Computed values

With TPSS, we obtain for TaAg [Cmmm] (on the lattice of WAg) a density of electronic states g(E) within roughly 0.2 eV on either side of the Fermi level of 0.661 states/eV per atom and a Fermi velocity averaged over the Fermi surface of 5.870 10⁵ m/s.
Calculations on WCrGe2Si2 [Amm2] (+1% biaxial strain in the (100) plane) with r²SCAN yield a strain energy of 3.978 meV per atom and a mean in-plane normal stress in the tension-positive convention of 4.591 GPa.
Calculations on Zn<sub>4</sub>InGaO<sub>7</sub> [P6<sub>3</sub>/mmc] with LDA yield a calculated E<sub>g</sub> of 0.89 eV. In the lab, Zn4InGaO7 (amorphous) shows an optical gap of 2.85 eV (298 K, nominal target composition, film Zn content differs, Tauc plot).
With r²SCAN, we obtain for HfNbTi<sub>2</sub>Si<sub>4</sub> [Pmmm] (at 5 GPa) a volume per atom of 15.0 Å³ per atom.